At the DFT-LDA level, a (010) slab of monoclinic ordered Hf0.5Zr0.5O2 (space group Pc) (10.5 Å film) (remark: doubtful: the cells may differ in a second way, such as a distortion that only some of them made, so their differences needn't come from the stated change) shows a valence band maximum below the vacuum level of 7.5 eV. At the r2SCAN meta-GGA level, orthorhombic Hf2 O16 Si4 Sn1 Zr1 (space group Immm) shows an electron effective mass of 0.79 m_e. At the r2SCAN meta-GGA level, a Cd-for-Al substitution (next to 8 Al and 4 Cu) in tetragonal Al3 Cu2 (space group I4/mmm) (1 in 15) shows an energy of substitution of 0.8 eV. According to GGA-PBE, an atomically thin sheet of ordered In0.5Ga0.5Se has a valence band maximum below the vacuum level of 5.8 eV. At the GGA-PBEsol level, a (001) slab of monoclinic Ir1 Pt1 Si2 (space group P2_1/m) (6.0 Å film) shows a DOS within ~0.2 eV of EF of 0.369 states/eV per atom. According to GGA-PBE, a (001) slab of B20 CoGe (space group P2_13) (6.9 Å film) (remark: doubtful: it includes the strain energy of another functional's geometry) has a surface energy per unit area of 1.2 J/m^2. At the r2SCAN meta-GGA level, orthorhombic ordered PbS0.5Se0.5 (space group Pmm2) shows a V/N of 28 Å^3/atom. At the GGA-PBE level, the neutral Pt self-interstitial in orthorhombic Co2 Pt1 Si6 (space group Immm) (36-atom cell) shows a maximum host-atom displacement of 2.659 Å. According to GGA-PBEsol, the (010) surface of In2AuSb3 (space group Imm2) (14.0 Å film) has an electron work function of 4.7 eV. At the GGA-PBEsol level, orthorhombic Br3 Cl3 Rb2 Sn1 (space group Fmm2) shows a direction-averaged optical dielectric constant of 3.017 and a static refractive index n(0) averaged over directions of 1.737. According to GGA-PBE, EuAl3Ga (space group I4mm) has a crystallographic density Dx of 4.872 g/cm^3, a ⟨dNN⟩ of 2.712 Å, a lattice parameter a of 4.316 Å, a unit cell dimension c of 11.08 Å, an average distance from Ga to its 4 nearest neighbors of 2.598 Å and an average distance from Al to its 4 nearest neighbors of 2.629 Å. At the MS2 level, a (10-10) slab of Bi2 La1 Li3 (about 12 Å thick, with Ag for the outermost Li) (remark: doubtful) shows an electron work function of 4.4 eV.